MgCd2HgS4 (I-42m) was studied in PBEsol0, where its computed largest eigenvalue gap in the neighborhood of the Fermi level equals 2.792 eV and its computed energy gap between occupied and unoccupied states equals 2.792 eV.
A neutral Al vacancy defect (next to 9 Al, 1 Co and 4 Ru) in Ru-Co-Cu-Al compound RuCo3CuAl3 (No. 99) (32-site supercell, all Δμ = 0 relative to the elemental phases) was studied in HSE (remark: doubtful: it includes the strain energy of another functional's geometry), where its E_f equals 2.93 eV.
B replacing Si in ordered Sn0.5Ge1.5SiN4 (No. 166) (1/4 substitution) was studied in GGA-PBEsol, where its energy of substitution equals 3.32 eV.
Ir substituting for Pt (next to 8 Pt and 4 Zn) in Pt5Pd2Zn (I4/mmm) (1 in 25) was studied in r²SCAN+SOC, where its average DOS within approximately ±0.4 eV of the Fermi level equals 0.896 states/eV per atom.
ordered AlAs0.5P0.3Sb0.2 (No. 6) was studied in r²SCAN-L (remark: doubtful: it includes the strain energy of another functional's geometry), where its energy relative to the composition-weighted average of Al5As4Sb and Al5P4Sb in their R-3m forms equals 8.933 meV atom⁻¹.
Within HSE12, the lanthanum palladium gallium nitride LaPdGaN (No. 129) is found to have an average DOS within approximately ±0.4 eV of the Fermi level of 0.257 states/eV per atom.
In2GaPAs2 (Pm) was studied in HSE03, where its computed largest eigenvalue gap in the neighborhood of the Fermi level equals 0.440 eV and its computed energy gap between occupied and unoccupied states equals 0.440 eV.
Within optB86b-vdW, a neutral Fr vacancy defect in FrLiPo (No. 129) (24-site supercell, all Δμ = 0 relative to the elemental phases) (remark: doubtful: it includes the strain energy of another functional's geometry) is found to have an E_f of 2.42 eV.